Crystal, Symmetry, Method, Volume [A^3/atom]
Sr4Hf2ZrTiO12, P4/m, DFT-PBEsol, 13.1